First-principles data

Be₃MgO₄ (#121), -1.5% biaxial strain in the (100) plane, other dimensions held by r2SCAN → strain-induced change in total energy 4.903 meV per atom, mean in-plane normal stress in the tension-positive convention -6.815 GPa
rutile-type zirconium dioxide (#136), -0.75% biaxial strain in the (001) plane by PET-OMat-S+D3(BJ) (machine-learned potential) → strain-induced change in total energy 1.495 meV per atom, mean in-plane normal stress in the tension-positive convention -2.501 GPa
CoNi3 (I4/mmm), +1% uniaxial strain along [001] by EAM (force field) → strain-induced change in total energy 0.479 meV per atom, σ (uniaxial, tension positive) 1.289 GPa
siderite (iron carbonate) (#167), +1% biaxial strain in the (11-20) plane by SevenNet-0 (machine-learned potential) → strain-induced change in total energy 0.871 meV per atom, mean in-plane normal stress in the tension-positive convention 1.353 GPa